{"formula": "Ba3Sr2CaPd3Ag3", "sg": "C2, no. 5", "case": "under biaxial strain of -1% in the (100) plane", "xc": "r²SCAN+rVV10", "average DOS within approximately ±0.4 eV of the Fermi level [states/eV per atom]": 0.482, "elastic strain energy [meV/atom]": 1.269, "⟨σ_∥⟩ (tension positive) [GPa]": -0.701}